First-principles data

## monoclinic HfO2 [P21/c], C on O's site next to Sc on Hf's site, charge +1, spin 1, on the O site with 3 Hf at a mean 2.08 Å, about C1 symmetry, nucleus: O with 3 Hf at 2.05 to 2.12 Å, 2.74 Å from the atom with the most spin
DD-PBE0 on HSE06 geometries results
remark: the ground state is unsure; the sign means little, as η is near 1
quadrupole coupling eQVzz/h of ¹⁷O: 0.67 MHz

## α-Al2O3, complex of a substitutional Cl impurity at the O site and a substitutional Y impurity at the Al site (Cl(O)–Y(Al)), charge 0, spin 1/2, about C1 symmetry, nucleus: O with 3 Al at 1.80 to 1.91 Å and 1 Y at 2.16 Å, 2.16 Å from the atom with the most spin
DFT-HSE06 results
remark: this charge is never the stable one; the sign means little, as η is near 1
quadrupole coupling eQVzz/h of ¹⁷O: -3.05 MHz
field-gradient asymmetry η: 0.92